DFT results

* antifluorite K2O in Fm-3m, (110) surface, 9.0 Å film: PBE+D3(BJ) (remark: doubtful: it includes the strain energy of another functional's geometry) specific surface energy 0.52 J/m^2
* CuSi2P3 in P3m1, trigonal, neutral missing P atom (V_P) (next to 1 Cu and 3 Si), 24-atom supercell: GGA-PBE near-Fermi-level density of states (DOS, window half-width ≈ 0.4 eV) 0.301 states/eV per atom
* SnC3O8 in C2, Ge substituting for C (site 2 of 2), 1 in 6: PBE0 calculated largest energy gap near the Fermi level 5.402 eV, calculated gap between the highest occupied and lowest unoccupied levels 5.402 eV
* FeNiB in Amm2, Pt substituting for Ni (site 2 of 3), 1 in 8: GGA-PBE a-axis length 4.268 Å, cell parameter along the b axis 7.161 Å, c-axis lattice parameter 7.195 Å, avg. dopant–NN distance (15 neighbors) 2.549 Å, volume change per atom 2.841 %